Calculated properties

the reaction O2* → 2 O* on Ru(10-15) precovered with 2.2 tmm per nm² (1.35 nm² cell, tmm: trimethylenemethane) was studied in rev-vdW-DF2 (remark: this method missed its lab check on clean surfaces' barriers; counts from the reactant's rearranged layer; the search may have missed a lower arrangement of the layer; no saddle was found on the path; the clean surface's value is doubtful), where its shift in the gas-referenced energy maximum of the proposed path relative to the clean surface equals -0.18 eV. Within r2SCAN+rVV10, a platinum adatom on nickel (100) (remark: this method missed its lab check on barriers) is found to have a minimum activation energy for surface diffusion by hopping of 1.071 eV and an activation energy for adatom exchange with a surface atom of 1.168 eV. a single added Mo atom in borophosphosilicate glass of composition B:P:Si = 3:2:14 (q = 0 e, averaged over the simulation cells) was studied in HSE06 on r2SCAN geometries (remark: not checked against measurements; the glass is a bond-switching model; a lower path may be missing; an electronic state is unsure), where its E$_m$ (10 Å, from lowest-energy site) equals 4.16 eV. The $\mathrm{P_{O}}$ defect in beta-gallium sesquioxide (space group C2/m) (O site in a shell of 4 Ga, mean radius 2.01 Å, charge states +4 and +3 with net moments of 1 μB and 0 μB respectively) was studied in DD-r2SCAN + one-dimensional multiphonon theory with HSE06 coupling (remark: it has rearranged away from the named sites; one charge is never the lowest (negative U); the same atoms are lower as another defect; an unsure charge correction; one vibration describes it poorly; other routes probably dominate; such values missed their lab check badly, and real capture can be far faster), where its direct MPE electron capture cross section at room temperature (initial charge +4) equals 1.1e-20 cm². Within r²SCAN, a $\mathrm{Cl_{O}}$-$\mathrm{Si_{Zr}}$ pair in m-zirconium(IV) oxide (defect charge +1, O site with CN = 3, C1 point symmetry) is found to have an interatomic distance d_Si–O from the defect Si, averaged over 2 adjacent O atoms of 1.735 Å and a total spin moment m$_{spin}$ of 0 μB. Within HISS, the $\mathrm{Re_{Al}}$ defect in wurtzite aluminium nitride (space group P6$_3$mc) (total magnetization (μB): 1 for q = -1, 0 for q = -2, metastable minimum for q = -1) (remark: a lower electronic state was found; such values missed their lab check) is found to have a luminescence band width at 0 K for capture of a hole by the defect with charge -2 of 0.48 eV. Within binary-encounter-Bethe (BEB) theory on G0W0 levels//ωB97X-D3(BJ), gaseous SiMeEt (name: ethyl(methyl)silicon) (remark: this method missed its lab check) is found to have a peak total electron-impact ionisation cross-section of 13.5 Å². Within r²SCAN, an O atom (bonded to 1 In, 1 Ga and 1 Zn; 2.62 Å from the defect) at an O vacancy holding one H (charge -1; as H on metal; the missing O was bonded to 1 In, 2 Ga and 1 Zn; nearest metals Ga at 1.5 Å, Zn at 1.7 Å, In at 2.4 Å, Ga at 2.5 Å and Ga at 2.9 Å) in amorphous form of InGaZnO$_4$ (remark: not checked against measurements; a learned potential made the glass; it may ionize in a larger cell; metals trap two of the electrons, and in HSE06 such forms are almost never as stable as charge +1; without the cell's charged background, about 0.2 eV higher per unit of positive charge; with the core hole its sign may differ) is found to have an initial-state O 1s binding energy relative to the average for oxygen in the defect-free film of -0.36 eV and a defect-induced initial-state shift in the O 1s binding energy of the same atom of -0.09 eV. Within r2SCAN+rVV10//rev-vdW-DF2, cyclo-CH(SiI$_3$)CHCHCHCH adsorbed on the Si/Ti-terminated Ti$_5$Si$_3$(0001) surface (remark: the same calculation in rev-vdW-DF2 missed its lab check; run without spin, with rev-vdW-DF2's change with spin added; the program warned about an electronic state; some starts fell apart, so it may be short-lived) is found to have an adsorption energy (negative values indicate binding) of -2.58 eV and an energy of formation from HI(g), SiH$_4$(g), CH$_4$(g) and H$_2$(g) of 1.92 eV. Within r2SCAN on r2SCAN+rVV10 geometries, an O atom (bonded to Ru; accepting an H bond from O) of intact adsorbed RuO4 on hydroxylated monoclinic HfO2(-111), with 2.3 terminal OH, 2.3 bridging OH and 2.3 H2O per nm² (coverage 0.76 per nm²) (remark: a bond of the surface opens; less sure, as electrons probably drifted into a level that the hole pulls down) is found to have a final-state Bader charge of O, including the core-hole charge of -0.54 e and a ΔN$_{Bader}$ of the adsorbate (core-hole state minus ground state, overestimates charge transfer) of 0.54. Within rev-vdW-DF2, CH2CH2OH adsorbed on Rh(111) precovered with 3.0 PF3 per nm² (1.01 nm² cell) is found to have a nearest surface Rh distance from adsorbate C of 2.10 Å, a nearest surface Rh distance from adsorbate O of 2.22 Å, a longest intra-adsorbate C-H bond length of 1.11 Å, an intramolecular C–C bond length of the adsorbed species of 1.51 Å, an intramolecular C–O bond length of the adsorbed species of 1.46 Å and an intramolecular O–H bond length of the adsorbed species of 0.98 Å. a heterobilayer with PtSe$_2$ on top of polar CuGaP$_2$Se$_6$ (commensurate √3×√3/1×1 stack, 30° relative rotation, matching strain applied to the polar layer, its dipole moment directed away from PtSe$_2$, which faces its copper-free side) was studied in HSE06 on r2SCAN+rVV10 geometries (remark: not checked against measurements), where its calculated electronic band gap equals 1.37 eV.